Calculated properties

gaseous TeH(OtBu), name: (tert-butoxo)hydridotellurium by ωB97X-D3(BJ) => zero-point energy 3.624 eV
elementary step W(C2H5)Cl4* + H* → WCl4* + C2H6* on W(110) by rev-vdW-DF2 (remark: this method missed its lab check; only an estimate, as no saddle converged) => activation barrier from the separately adsorbed reactants 1.43 eV
bare β-Mo2N-type tetragonal W2N(001), ordered monolayer of the amine C8H19N (R-NH2 → RNH2*, R = octyl), 5.46 molecules per nm², 1 per cell by rev-vdW-DF2 (remark: this kind of calculation missed its lab check) => monolayer thickness (from the uncoated surface's top atom to the molecules', not counting H) 11.5 Å
(101)-oriented alpha-cristobalite SiO2 with 4.9 Q3 Si-OH surface sites per nm², band of the symmetric C-H stretch of CH3 bonded to Si (2 modes per cell) at the reacting site after the step O-H* + SiMe3(OMe) → O-SiMe2(OMe)* + CH4, 1.6 nm² cell by rev-vdW-DF2 (remark: the product may have lower forms) => mean length of the stretching bonds 1.102 Å